DFT results

N (space group P63/mmc), +2% biaxial strain in the (0001) plane, other dimensions held
functional: rev-vdW-DF2
remark: doubtful
directional harmonic mean hole mass ⟨1/mh*⟩⁻¹: 3.416 m_e

SnTiMg4O8 (space group P-1), -0.5% equibiaxial strain in (001)
functional: GGA-PBEsol
remark: doubtful
directional harmonic mean hole mass ⟨1/mh*⟩⁻¹: 2.169 m_e

cinnabar (HgS) (space group P3221)
functional: LDA
directional harmonic mean hole mass ⟨1/mh*⟩⁻¹: 0.473 m_e

PbH4 (space group I-43m)
functional: SCAN+rVV10
remark: doubtful
directional harmonic mean hole mass ⟨1/mh*⟩⁻¹: 0.771 m_e

La2LuYO6 (space group P-3m1)
functional: GGA-PBEsol
remark: doubtful
directional harmonic mean hole mass ⟨1/mh*⟩⁻¹: 4.324 m_e

Cd6S5Te (space group R3), +1% uniaxial strain along [1-100], other dimensions held
functional: EV93
directional harmonic mean hole mass ⟨1/mh*⟩⁻¹: 0.541 m_e

Zn2KF5 (space group Immm)
functional: r²SCAN
remark: doubtful
directional harmonic mean hole mass ⟨1/mh*⟩⁻¹: 8.803 m_e

GaAl4NP4 (space group Imm2), uniaxially strained by +1% along [001]
functional: PBEsol+D3(BJ)
directional harmonic mean hole mass ⟨1/mh*⟩⁻¹: 0.433 m_e

methane (CH4) (space group I-43m), 0.5 GPa
functional: r²SCAN
remark: doubtful
directional harmonic mean hole mass ⟨1/mh*⟩⁻¹: 1.829 m_e

Pb5Zn2Se2Te5 (space group R3m)
functional: r²SCAN
directional harmonic mean hole mass ⟨1/mh*⟩⁻¹: 1.070 m_e

SrPbIn2Al2Te8 (space group P422)
functional: OFR2
directional harmonic mean hole mass ⟨1/mh*⟩⁻¹: 0.603 m_e

Lu2Pb2O5 (space group P4/mmm), with the lattice vectors of Ba2Lu2O5
functional: GGA-PBEsol
directional harmonic mean hole mass ⟨1/mh*⟩⁻¹: 0.567 m_e
single-crystal elastic constant C11: 86.49 GPa
single-crystal elastic constant C12: 164.0 GPa
single-crystal elastic constant C13: 55.72 GPa
single-crystal elastic constant C33: 114.9 GPa

LaSO (space group Cmce), -3.6% equibiaxial strain in (010)
functional: GGA-PBEsol
remark: doubtful
directional harmonic mean hole mass ⟨1/mh*⟩⁻¹: 1.052 m_e

SiH2Br2 (space group C2/c), 6 GPa
functional: HISS
remark: doubtful
directional harmonic mean hole mass ⟨1/mh*⟩⁻¹: 1.109 m_e

orthorhombic AgCNS
functional: GGA-PBEsol
directional harmonic mean hole mass ⟨1/mh*⟩⁻¹: 0.774 m_e

Al2Ga5N7 (space group Imm2), Imm2-ordered, unlike-pair fraction 29%
functional: r²SCAN
directional harmonic mean hole mass ⟨1/mh*⟩⁻¹: 0.671 m_e